First-principles data

When the reaction O-H* + HfCl4 → O-HfCl3* + HCl at a full inhibitor layer of butanoic acid (bound by nPrCOOH + OH* → C4H7O2* + H2O; 3.4 per nm²), less one molecule per cell, on amorphous SiO₂ with 4.1 OH/nm² (1.45 nm² cell, gas at 10 Pa) is calculated with transition-state theory on optB88-vdW//r2SCAN+rVV10 (remark: not checked against measurements; an unconfirmed saddle; one patch of a glass that a learned potential made; the slab has a lower form; with estimated vibrations), the Arrhenius activation energy at 250 °C, relative to the adsorbed state is 0.59 eV, the log10 of the rate constant from the adsorbed state in s⁻¹ at 250 °C is 7.4, the log10 of the backward rate constant (s⁻¹) at 250 °C is 12.8 and the log10 of the reactive sticking coefficient at 250 °C is 0.0.
When oxygen vacancy near the a-HfO₂/a-InGaZnO₄ interface (2.0 Å into the amorphous InGaZnO4 from interface 2, total charge +2, reaction: H in the O vacancy + H on a nearby anion → the vacancy + H2) is calculated with HISS (remark: one path at one site in one model; an end point may not be fully relaxed; may include a change elsewhere in the stack; a higher saddle may be missing; the path dips below its start; not checked against measurements), the ΔE‡ (forward) is 1.11 eV.
We ran RPBE at r2SCAN's lattice on Be on C's site next to interstitial H in C (Fd-3m) (charge -1, Cs symmetry, local vibrational mode: the highest of 3) and found that its mode frequency (harmonic) is 2737 cm-1.
When a 3-atom W cluster on bare Ge(100), with buckled dimers (p(2×2)) (lowest form found, including any reaction with the surface) is calculated with r2SCAN+rVV10 (remark: this method missed its lab check; may include a change of the surface itself; an atom lies within the surface; it reacts with the surface, and a lower structure may well be missing), the island binding energy per atom with respect to well-separated adatoms (> 0 if bound) is 1.07 eV, the E/atom above the bulk metal is 1.80 eV and the average binding energy per atom of the supported cluster, free-atom reference (positive = bound) is 6.55 eV.
When a C atom (bonded to 3 H and C; one of 3 alike) of intact adsorbed dicobalt hexacarbonyl tert-butylacetylene on Ir(111) slab with a p(2×2) array of O adatoms in threefold fcc positions (¼ monolayer) (coverage 0.98 per nm²) is calculated with PBEsol ΔSCF on r2SCAN+rVV10 geometries (remark: not checked against measurements; at best metastable, as a reacted form is lower), the core-level C 1s binding-energy shift (relative to C bonded to 3 H and C in gaseous CCTBA, after adding the adsorbate-free surface's work function) is -0.94 eV.
We ran harmonic transition-state theory on r2SCAN+rVV10//rev-vdW-DF2 on RhH(PF₃)₄* → Rh(PF₃)₄* + H* on Al/Rh-terminated RhAl(110) (remark: the same calculation in rev-vdW-DF2 missed its lab check on barriers; further bonds break past the saddle) and found that its log10 k_f(200 °C) in s⁻¹ is 12.5, its log10 k_f(300 °C) in s⁻¹ is 12.5, its log10 k_f(400 °C) in s⁻¹ is 12.5, its log10 of the reverse rate coefficient in s⁻¹ per surface site at 300 °C, for unit coverages of the reacting species is -2.2 and its log10 of the reactive sticking probability at 300 °C is -0.1.
When Al₀.₈₃Sc₀.₁₇N:O in the held-flat layered hexagonal structure, O on 6.25% of anion sites, compensating cation vacancies on 2.08% of cation sites (stress-free, one quasi-random Al39Sc8N45O3 cell) is calculated with HSE06 on r2SCAN+rVV10 geometries (remark: this method missed its lab check), the computed bandgap energy (counting any defect levels) is 3.75 eV.
We ran CCSD(T)//ωB97X-D3(BJ) on gaseous SnMe2(SiH3) (name: dimethyl(silyl)tin) (remark: not checked against measurements) and found that its VIE is 7.26 eV, its adiabatic ionization potential is 6.47 eV, its VEA is 1.23 eV, its adiabatic electron affinity EA_ad is 1.95 eV and its E(neutral) − E(anion) at the anion's equilibrium geometry is 2.45 eV.
When the reaction O-H* + HfCl4 → O-HfCl3* + HCl at a full inhibitor layer of aniline (bound by aniline + OH* → C6H6N* + H2O; 4.5 per nm²), less one molecule per cell, on amorphous Al₂O₃ with 7.2 OH/nm² (1.11 nm² cell) is calculated with r2SCAN+rVV10 (remark: not checked against measurements; a higher saddle may lie on the way; from a constrained structure, not a true saddle; one patch of a glass that a learned potential made; the slab has a lower form), the transition-state level, with the zero of energy at the separated reactants is -0.50 eV, the reaction barrier from the adsorbed state is 0.97 eV and the change in transition-state energy due to the inhibitor (inhibited − uninhibited, most favorable site on each) is 1.19 eV.
When the reaction N-H* + SiMe3(NEt2) → N-SiMe3* + HNEt2 (SiMe3(NEt2) = (diethylamino)trimethylsilane) on a-Si₃N₄ surface bearing 4.3 NH₂ groups and 4.3 NH groups per nm² (1.16 nm² cell, gas at 10 Pa) is calculated with transition-state theory on r2SCAN+rVV10 (remark: not checked against measurements; its edge-sharing tetrahedra may be unusually reactive; one patch of a glass that a learned potential made; the slab has a lower form), the Arrhenius activation energy for desorption of the gaseous product at 250 °C is 0.50 eV, the log10(ν_des / s⁻¹) of the gaseous product at 250 °C is 17.1 and the base-10 logarithm of the product desorption rate constant in s⁻¹ at 250 °C is 12.2.
When N substituting for one Si atom at a depth of 5.6 Å in Si-terminated ZrSi₂(021) (axes c < a < b) is calculated with rev-vdW-DF2 (remark: this method missed its lab check on pure metals), the substitution energy E_sub with NH₃ gas minus 3/2 H₂ as the N reservoir and solid Si as the Si reservoir is 2.26 eV.
When an O atom (neighbours Ga at 1.88 Å (which has 4 O), Zn at 2.03 Å (4 O), Zn at 2.05 Å (4 O); 3.58 Å from the defect) at an O vacancy (charge +2; the missing O was bonded to 1 In and 2 Ga; nearest metals In at 1.8 Å, Ga at 2.1 Å, Ga at 2.9 Å, Zn at 3.2 Å and Ga at 3.3 Å) in amorphous phase of In-Ga-Zn-O with 1:2:1 cation stoichiometry is calculated with DFT (r2SCAN) (remark: not checked against measurements; a learned potential made the glass; without the cell's charged background, about 0.2 eV higher per unit of positive charge; with the core hole its sign may differ), the O 1s BE shift (initial state only) vs. mean O BE of the defect-free film is 0.72 eV and the initial-state contribution to the O 1s binding energy shift, referenced to the same atom with no defect present is 1.01 eV.
We ran RPBE on S substituting for Si at the coincidence interface of B20 CoSi(001) with Ta-terminated WC-type TaN(0001) (one solute atom per 1.54 nm², matched at 8:21 surface cells, rotated by 0°, TaN strained by -0.5% and -1.5%) (remark: not checked against measurements; an idealized interface, with no sites tried inside the TaN; the interface was relaxed in a higher electronic state) and found that its solute segregation energy to the energetically preferred site from a substitutional site in bulk CoSi (negative if bound) is -1.68 eV.
When h-BN-like ZnO with 33.3% Cd substitution on the cation sublattice, layers constrained to be planar (stress-free, one quasi-random Zn32Cd16O48 cell) is calculated with r2SCAN+rVV10, the Zn effective coordination number is 4.2, the mean bond length of zinc atoms is 2.031 Å, the Cd effective coordination number is 4.8, the mean bond length of cadmium atoms is 2.225 Å, the O effective coordination number is 4.2 and the mean bond length of oxygen atoms is 2.083 Å.
We ran transition-state theory on optB88-vdW//r2SCAN+rVV10 on the reaction Hf(NMe2)4 → Hf(NMe2)3* + NMe2* (Hf(NMe2)4 = tetrakis(dimethylamido)hafnium) at a full inhibitor layer of (dimethylamino)trimethylsilane (bound by SiMe3(NMe2) → SiC5H14N* + ½ H2; 2.0 per nm²) on clean (110) surface of tungsten (1.48 nm² cell, gas at 10 Pa) (remark: not checked against measurements; an unconfirmed saddle; other bonds change too; the inhibitors move aside, over an unknown barrier; the product can fall back, so it assumes a further step that takes 1 s; with estimated vibrations) and found that its log10 of the site-normalised net rate (s⁻¹) at 150 °C, parallel reactions not considered is -29.7, its log10 of the site-normalised net rate (s⁻¹) at 250 °C, parallel reactions not considered is -27.8 and its log10 of the site-normalised net rate (s⁻¹) at 350 °C, parallel reactions not considered is -26.5.
We ran rev-vdW-DF2//r2SCAN+rVV10 on the reaction O-H* + O-Hf(NEtMe)3* → (O)2Hf(NEtMe)2* + HNEtMe (later ligand exchange; following O-H* + Hf(NEtMe)4 → O-Hf(NEtMe)3* + HNEtMe; the grafted Hf is bonded to two O and one OH of the surface) on hydroxylated monoclinic-phase ZrO₂ (001), bridging OH site density 7.5 per nm² (1.07 nm² cell) (remark: r2SCAN+rVV10 missed its lab check on barriers) and found that its activation energy E_a is 0.37 eV, its E_b,rev referenced to the adsorbed products is 1.25 eV and its effective energy barrier including the desorption step (largest climb from any state to any later state) is 1.17 eV.
When the Ge-S hydrolysis step in acidic wet etching of GeS₂ (modeled by the GeH₂(OH)-SGeH₃ cluster) with aqueous H₃O⁺ (3 further explicit waters, etchant at 1 mol/L, direct path with no adduct) is calculated with ωB97M-V/SMD//B3LYP-D4 (remark: this method missed its lab check; probably too high, as the hydronium must stay beside the bond), the maximum Gibbs energy rise from the reactants or any minimum to a later transition state at 25 °C is 104.6 kJ mol⁻¹, the common logarithm of the transition-state theory (TST) rate per bond per second in 1 molar etchant at 25 °C is -5.5 and the dilute-limit log k at 25 °C (k = second-order Eyring rate constant per bond in M⁻¹ s⁻¹) is -5.5.
When a surface Si atom (bonded to F and 2 Si, and to C of the adsorbate; 1.4 Å below the adsorbate-free surface's top heavy atom) beside reacted acetic acid (inserted into a surface Si-Si bond) on Si(100)-(2×1), with one F on each dimer atom (coverage 0.85 per nm²) is calculated with HSE06 ΔSCF on r2SCAN+rVV10 geometries (remark: other products may be lower), the E_B(Si 2p3/2) (adsorbate-free surface E_vac = 0, calibrated to one experimental line) is 107.04 eV and the silicon 2p3/2 core-electron binding energy shift (ΔCEBE) from the same level in the substrate is 1.32 eV.
We ran B2GP-PLYP-D3(BJ)//ωB97X-D3(BJ) on the gas-phase dissociative ionization e⁻ + YCl3(OH2) → YCl2(OH2) + Cl⁺ + 2 e⁻ (remark: not checked against measurements) and found that its thermochemical threshold at 0 K is 18.50 eV.
We ran rev-vdW-DF2//r2SCAN+rVV10 on the reaction Al* + CO(g) → Al(CO)* at the added Al atom (originally bonded to 5 F) on α-AlF₃(011̄2) with one extra AlF₃ formula unit (1.92 nm² cell) (remark: not checked against measurements; a state may be metastable) and found that its energy of reaction for ligand uptake is -0.01 eV.
When H impurity at the bcc Mo Σ5 (210)[001] symmetric tilt GB (1.13 solute atoms per nm²) is calculated with DFT (r2SCAN) (remark: this method missed its lab check), the min. E_seg, E(most stable segregation site) − E(most stable site in bulk Mo) is -0.89 eV.
When gaseous GeMe(OMe) (name: methoxo(methyl)germanium) is calculated with ωB97M-V//ωB97X-D3(BJ), the Ge 4p character of the orbital vacated on vertical ionization is 36 %, the Ge 4s character of the orbital vacated on vertical ionization is 21 %, the C 2p character of the orbital vacated on vertical ionization is 20 %, the O 2p character of the orbital vacated on vertical ionization is 13 %, the H 1s character of the orbital vacated on vertical ionization is 4 % and the rms radius of the orbital vacated by ionization without geometry relaxation is 1.8 Å.
When an O vacancy with added H near the interface of SiO2 on the polar faces of 4H-SiC (0.9 Å into the amorphous SiO2 from interface 1, the Si face, (0001), of 4H-SiC against SiO2) is calculated with DFT (r2SCAN) (remark: one site in one model; the passivant doesn't stay bonded at the defect; not checked against measurements), the passivation energy (negative if exothermic) relative to molecular H₂, for E_F at the 4H-SiC mid-gap is 0.03 eV.
We ran transition-state theory on rev-vdW-DF2//r2SCAN+rVV10 on (cyclopentadienyl)tris(dimethylamido)hafnium adsorbed on a full inhibitor layer of ethanol (bound by EtOH + OH* → C2H5O* + H2O; 5.9 per nm²) on amorphous HfO₂ with 6.7 OH/nm² (1.19 nm² cell, gas at 10 Pa) (remark: not checked against measurements; one patch of a glass that a learned potential made; with estimated vibrations) and found that its log₁₀ of the equilibrium fractional surface coverage of the undissociated molecule at 250 °C, reactions excluded is -9.4.
When the gas-phase reaction Ni(Me-amd)2 → Ni(Me-amd)(CH3) + CH3NCNCH3 (Me-amd: N,N'-dimethylacetamidinate) is calculated with rev-vdW-DF2//PBE0-D3(BJ) (remark: not checked against measurements; a ground state's spin is unsure), the enthalpy of reaction at 298 K is 272.5 kJ mol⁻¹.
We ran hybrid DFT (HSE06) on Co_Si in zincblende Si₀.₅Ge₀.₅ (an ordered alloy, in its lowest form at each charge) (remark: not checked against measurements) and found that its shift of the defect formation energy on -1.5% hydrostatic volume change, q = -2, Fermi level pinned at the valence band maximum is 19 meV, its shift of the defect formation energy on +1.5% hydrostatic volume change, q = -2, Fermi level pinned at the valence band maximum is -22 meV, its E_f(ε) − E_f(0) for charge state q = -2 with E_F at the VBM, biaxial strain ε = -2% in the (001) plane, most favorable orientation is -186 meV, its E_f(ε) − E_f(0) for charge state q = -2 with E_F at the VBM, biaxial strain ε = +2% in the (001) plane, most favorable orientation is -402 meV, its formation energy at -1% strain under [110] uniaxial stress relative to the unstrained crystal, charge state -2, energetically most favourable orientation, Fermi level at the valence band maximum is -136 meV and its formation energy at +1% strain under [110] uniaxial stress relative to the unstrained crystal, charge state -2, energetically most favourable orientation, Fermi level at the valence band maximum is -94 meV.
When Nᵢ in zincblende GaAs (charge -1, atom: N with 1 As at 1.84 Å and 2 Ga at 1.87 to 1.91 Å, part of the defect) is calculated with r2SCAN ΔSCF (remark: such values missed their lab check; one k-point can split like atoms by about 0.3 eV), the N 1s core-level binding energy shift relative to substitutional N on the As site in charge state 0 is -1.89 eV, the N 1s BE shift due to initial-state effects, relative to the N-on-As defect at q = 0 is -2.22 eV and the final-state relaxation contribution to the N 1s BE shift (reference: N on the As sublattice at charge 0) is 0.33 eV.
We ran RPBE//rev-vdW-DF2 on cubic CoSi(310) (P2₁3) (outer planes as cut: Si/Si/Co/Si at depths of 0.0/0.2/0.3/0.6 Å) (remark: not checked against measurements) and found that its vacuum work function is 4.67 eV. Experimentally, CoSi (P213) has a work function of 4.87 eV (polycrystal).
When interstitial H diffusion in hcp Co (path: the lowest for long-range travel) is calculated with RPBE (remark: a rival form or path lies close; this method missed its lab check), the migration volume ΔV_m = ∂E_m/∂P is 1.2 Å^3, the slope of migration energy vs. tensile biaxial strain in the (001) plane is -5 meV/%, the lowest (signed) strain coefficient of the migration energy among orientations, under uniaxial tension along [100] is -16 meV/% and the maximum strain derivative of the migration barrier over orientations, uniaxial stress along [100] (tensile strain positive) is 6 meV/%.
We ran CCSD(T)//ωB97X-D3(BJ) on the gas-phase dissociative electron attachment e⁻ + PH(iPr) → PH + iPr⁻ (remark: not checked against measurements) and found that its thermochemical threshold at 0 K is 2.87 eV.
When the aqueous reaction CH3C(O)OOH + Ge(SiH3)(OSiH3)3 → CH3COOH + Ge(OSiH3)4 (undissociated molecules at 1 mol/L in pure water, no explicit solvent) is calculated with LC-ωPBE-D3(BJ)/SMD//B3LYP-D4 (remark: checked against only a few measurements), the ΔG_rxn at 25 °C is -433.4 kJ mol⁻¹.
When monoclinic (P21/c) ZrO2 with Ni on 3.12% of the cation sites and compensating vacancies on 1.56% of the O sites (stress-free, one quasi-random Zr31NiO63 cell) is calculated with hybrid DFT (HSE06), the mean static dielectric constant at fixed strain is 19.0, the ε_min^S (static, smallest principal value) is 16.3, the middle principal static relative permittivity at fixed strain is 19.7 and the maximum principal value of the clamped static dielectric tensor (constant strain) is 21.0.